{"compound": "CH3CHCH2 adsorbed on Al-terminated RuAl(100)", "method": "rev-vdW-DF2", "shortest bond from adsorbate C to surface Al [Å]": 2.03, "longest C-H bond length within the adsorbate [Å]": 1.12, "longest C-C bond length within the adsorbate [Å]": 1.56}
{"compound": "adsorbed CCCC(C)O on Al-terminated θ-CuAl2(001)", "method": "rev-vdW-DF2", "remark": "the surface itself rearranges", "shortest bond from adsorbate C to surface Al [Å]": 1.95, "shortest bond from adsorbate O to surface Al [Å]": 1.82, "longest C-C bond length within the adsorbate [Å]": 1.43, "C-O bond length within the adsorbate [Å]": 1.36}
{"compound": "CH3N(CH2)CH3* on γ-TiAl(110) with Al termination", "method": "rev-vdW-DF2", "shortest bond from adsorbate C to surface Al [Å]": 2.06, "shortest bond from adsorbate N to surface Al [Å]": 2.08, "longest C-N bond length within the adsorbate [Å]": 1.51}
{"compound": "CCHCHCHCC* on Al/Sc-terminated Al3Sc(111)", "method": "rev-vdW-DF2", "shortest bond from adsorbate C to surface Al [Å]": 2.06, "shortest bond from adsorbate C to surface Sc [Å]": 2.11, "longest C-C bond length within the adsorbate [Å]": 1.42, "longest C-H bond length within the adsorbate [Å]": 1.10}